Calculated properties

formula	space group	theory	bulk modulus [GPa]
ZrRh	Pm-3m	r2SCAN	175
SrPdAu2Ge	Imm2	r2SCAN	86